Simulation summary

r2SCAN+rVV10 run on Nb [Im-3m], (110) surface finished: surface formation energy = 2.49 J/m2; vs experiment: Nb (Im-3m): mean surface energy = 2.1 J/m² (high temperature, near melting point)
r2SCAN run on (1-21)-oriented ordered AgGa0.875Al0.125SeS surface [P1] finished: surface formation energy = 0.42 J/m2
r2SCAN run on (151)-oriented Cu2Au surface [Cmcm] finished: surface formation energy = 1.31 J/m2
r2SCAN run on (10-11)-oriented CaCu5-type LaNi5 surface finished: surface formation energy = 1.93 J/m2
r2SCAN+rVV10 run on (100)-oriented Mg2CdSeS2 surface [Cmc21] finished: surface formation energy = 0.58 J/m2
r2SCAN run on (001)-oriented rock-salt ZrN surface [Fm-3m] finished: surface formation energy = 1.59 J/m2
r2SCAN run on Fe3GaAl [R-3m], (01-12) surface (remark: perhaps lowered by a distortion) finished: surface formation energy = 1.68 J/m2
r2SCAN+rVV10 run on (103)-oriented ordered Mg0.25Hg0.25Zn0.5Se surface [I-42m] finished: surface formation energy = 0.59 J/m2
r2SCAN run on (010)-oriented Gd3InSi surface [Cmmm] finished: surface formation energy = 1.07 J/m2
r2SCAN+rVV10 run on (110)-oriented MgSnAsP surface [I212121] finished: surface formation energy = 0.84 J/m2
r2SCAN run on (111)-oriented K4TeO5 surface [P42/mnm] finished: surface formation energy = 0.44 J/m2
r2SCAN run on (110)-oriented ordered AgIn0.5Ga0.5Se2 surface [I-4] (remark: perhaps lowered by a distortion) finished: surface formation energy = 0.58 J/m2